According to LDA, Pt substituting for Pd in PdCuZn2 [P4/mmm] (1 in 8) (remark: doubtful: it includes the strain energy of another functional's geometry) has an energy of substitution of -0.11 eV.
At the LDA level, a neutral interstitial N atom in VIr<sub>7</sub> [Fm-3m] (in the iridium-rich limit, using a cell of 32 atoms) (remark: doubtful: it includes the strain energy of another functional's geometry) shows a formation energy E<sub>f</sub> of 0.66 eV.
At the r²SCAN level, Sr3Ta2O8 [R-3m] (remark: doubtful) shows a directionally averaged hole effective mass (harmonic mean) of 2.235 m_e.
At the LDA level, a two-dimensional (2D) nanosheet of AgBrCl shows a vacuum work function of 6.60 eV.
At the r²SCAN level, a neutral Ti vacancy (site 1 of 6) in Ti6Cr2C3N5 [P1] (32-atom cell) shows a near-Fermi-level density of states (DOS, window half-width ≈ 0.4 eV) of 0.225 states/eV per atom, a degree of spin polarisation around E<sub>F</sub> of 14.36 %, a total magnetization of the cell of 10.26 μ_B and a maximum spin magnetic moment on a single atom of 2.339 μ_B.
According to r²SCAN, Ti-site Si in rocksalt TiN [Fm-3m] (1 of 27 replaced) has a near-Fermi-level density of states (DOS, window half-width ≈ 0.4 eV) of 0.391 states/eV per atom.
According to MS-PBEl, ZrNbVN [P4mm] has a near-Fermi-level density of states (DOS, window half-width ≈ 0.4 eV) of 0.806 states/eV per atom.
At the HSE06 level, Ta<sub>4</sub>CoP [P4/mcc] shows a near-Fermi-level density of states (DOS, window half-width ≈ 0.4 eV) of 0.429 states/eV per atom.
At the DD-RSH-CAM level, Bi substituting for Sn in SnGeSi2O8 [P2] (1 in 4) (remark: doubtful) shows a calculated maximum bandgap in the neighbourhood of the Fermi energy of 2.561 eV.
At the r²SCAN level, Ir<sub>3</sub>Co [Pmmm] shows a lattice parameter a of 2.691 Å, a b lattice parameter of 3.748 Å and a lattice parameter c of 5.347 Å.
According to r²SCAN, the neutral S vacancy (site 2 of 2) in Y<sub>8</sub>SiSe<sub>3</sub>S<sub>4</sub> [R-3m] (32-atom supercell) has a near-Fermi-level density of states (DOS, window half-width ≈ 0.4 eV) of 0.398 states/eV per atom.
At the rMS-RPBEl level, a neutral Sb vacancy (site 4 of 4) in InAlAsSb [Cm] (32-atom cell) shows a calculated electronic gap between occupied and empty levels of 0.000 eV.
At the PBEsol level, TiTa<sub>2</sub>NbC<sub>4</sub> [P4mm] (remark: without LO-TO splitting) shows a highest phonon wavenumber at q = 0 (without LO–TO splitting) of 682 cm⁻¹.
According to MACE-MPA-0 (machine-learned potential), Ba<sub>2</sub>Ge<sub>2</sub>AsP<sub>3</sub> [C2] has a cell volume per atom of 27.2 Å3/atom.
At the vdW-DF level, the (100) face of Co<sub>2</sub>AgCu [I4/mmm] (slab thickness = 8.9 Å) shows a vacuum work function of 4.20 eV.
At the PBEsol+D3(BJ) level, Zn<sub>3</sub>CdSSe<sub>2</sub>Te [Pm] (remark: doubtful: it includes the strain energy of another functional's geometry) shows an E<sub>form</sub> of -0.51 eV atom⁻¹.
At the PBEsol level, Zr<sub>4</sub>Pt<sub>4</sub>SnGeSi<sub>2</sub> [Pm] shows a directionally averaged hole effective mass (harmonic mean) of 0.493 m_e.
According to r²SCAN, the (100) face of PuOBr [P4/nmm] (slab thickness = 6.1 Å) (remark: doubtful: it includes the strain energy of another functional's geometry) has a γ<sub>surf</sub> of 0.89 J/m^2.
According to PBEsol, a sheet of ScOBr has an IP of 7.24 eV.
At the r²SCAN+D3(BJ) level, a neutral interstitial H atom in NbVI<sub>6</sub> [P-31m] (24-atom supercell) shows a calculated electronic gap between occupied and empty levels of 0.084 eV.
At the r²SCAN level, a two-dimensional (2D) nanosheet of Hf<sub>2</sub>PtS<sub>3</sub>Se<sub>3</sub> shows an IP of 5.99 eV.
At the PBEsol level, a film with its surfaces parallel to the (100) planes of YIr<sub>2</sub>P<sub>2</sub> (roughly 8 angstroms thick, using the ordered phase's crystallographic axes, outermost iridium atoms replaced by cobalt) shows a near-Fermi-level density of states (DOS, window half-width ≈ 0.2 eV) of 0.620 states/eV per atom.
According to r²SCAN+rVV10, a neutral H interstitial in RbO4Br [Pnma] (48-atom cell) has a total magnetization of the cell of 1 μ_B and a maximum spin magnetic moment on a single atom of 0.538 μ_B.
According to r²SCAN+rVV10, the (010) face of Mo<sub>3</sub>Ag [Cmmm] (slab thickness = 4.3 Å) has a near-Fermi-level density of states (DOS, window half-width ≈ 0.2 eV) of 0.795 states/eV per atom.